First-principles data

HSE06 predicts that Ag2HgSiTe2Se2 (C2) (temperature: 300) has a HSE06 BTE lattice thermal conductivity κL in the best-conducting direction at 300 K of 0.53 W/(m·K), a mean lattice contribution to the thermal conductivity at 300 K with all elements monoisotopic (Boltzmann equation, HSE06) of 0.50 W/(m·K), a proportion of heat-carrying phonon scattering due to 4-phonon interactions at 300 K (Peierls-Boltzmann equation, HSE06 hybrid functional) of 32.6 %, a mean free path above which phonons carry half of the heat at 300 K (Boltzmann transport, HSE06) of 38.7 nm, a lattice thermal conductivity κa at 300 K (Boltzmann transport, HSE06 hybrid functional) of 0.51 W/(m·K) and a BTE-calculated LTC along the b axis at 300 K using HSE06 of 0.52 W/(m·K). HSE06 predicts that double perovskite La2MgSnO6 has a HSE06 BTE lattice thermal conductivity κL in the best-conducting direction at 300 K of 4.92 W/(m·K). HSE06 gives In2GeSe (I-42d) (temperature: 300) a HSE06 BTE lattice thermal conductivity κL in the best-conducting direction at 300 K of 5.89 W/(m·K), a mean lattice contribution to the thermal conductivity at 300 K with all elements monoisotopic (Boltzmann equation, HSE06) of 5.85 W/(m·K), a proportion of heat-carrying phonon scattering due to 4-phonon interactions at 300 K (Peierls-Boltzmann equation, HSE06 hybrid functional) of 15.5 %, a mean free path above which phonons carry half of the heat at 300 K (Boltzmann transport, HSE06) of 110.5 nm, a lattice thermal conductivity κa at 300 K (Boltzmann transport, HSE06 hybrid functional) of 5.89 W/(m·K) and a BTE-calculated LTC along the b axis at 300 K using HSE06 of 5.89 W/(m·K). HSE06 predicts that copper aluminum sulfide (CuAl5S8) (P-42m) has a HSE06 BTE lattice thermal conductivity κL in the best-conducting direction at 300 K of 8.29 W/(m·K). HSE06 gives Y2O2(O2) (C2/m) a HSE06 BTE lattice thermal conductivity κL in the best-conducting direction at 300 K of 17.86 W/(m·K). HSE06 predicts that delafossite CuRhO2 (temperature: 300) has a HSE06 BTE lattice thermal conductivity κL in the best-conducting direction at 300 K of 114.13 W/(m·K), a mean lattice contribution to the thermal conductivity at 300 K with all elements monoisotopic (Boltzmann equation, HSE06) of 113.51 W/(m·K), a proportion of heat-carrying phonon scattering due to 4-phonon interactions at 300 K (Peierls-Boltzmann equation, HSE06 hybrid functional) of 14.1 %, a mean free path above which phonons carry half of the heat at 300 K (Boltzmann transport, HSE06) of 143.7 nm, a lattice thermal conductivity κa at 300 K (Boltzmann transport, HSE06 hybrid functional) of 114.13 W/(m·K) and a BTE-calculated LTC along the b axis at 300 K using HSE06 of 114.13 W/(m·K). HSE06 predicts that chalcopyrite CuGaTe2 (temperature: 300) has a HSE06 BTE lattice thermal conductivity κL in the best-conducting direction at 300 K of 10.24 W/(m·K), a mean lattice contribution to the thermal conductivity at 300 K with all elements monoisotopic (Boltzmann equation, HSE06) of 10.11 W/(m·K), a proportion of heat-carrying phonon scattering due to 4-phonon interactions at 300 K (Peierls-Boltzmann equation, HSE06 hybrid functional) of 15.1 %, a mean free path above which phonons carry half of the heat at 300 K (Boltzmann transport, HSE06) of 159.7 nm, a lattice thermal conductivity κa at 300 K (Boltzmann transport, HSE06 hybrid functional) of 9.78 W/(m·K) and a BTE-calculated LTC along the b axis at 300 K using HSE06 of 9.78 W/(m·K). Measurements on it find a thermal conductivity of 6.4 W/(m K) (chalcopyrite). HSE06+D3 predicts that strontium bismuth sulfide (Sr2Bi2S5) (P-3m1) (temperature: 300) has a HSE06 BTE lattice thermal conductivity κL in the best-conducting direction at 300 K of 3.71 W/(m·K), a mean lattice contribution to the thermal conductivity at 300 K with all elements monoisotopic (Boltzmann equation, HSE06) of 2.90 W/(m·K), a proportion of heat-carrying phonon scattering due to 4-phonon interactions at 300 K (Peierls-Boltzmann equation, HSE06 hybrid functional) of 7.7 %, a mean free path above which phonons carry half of the heat at 300 K (Boltzmann transport, HSE06) of 18.3 nm, a lattice thermal conductivity κa at 300 K (Boltzmann transport, HSE06 hybrid functional) of 3.71 W/(m·K) and a BTE-calculated LTC along the b axis at 300 K using HSE06 of 3.71 W/(m·K).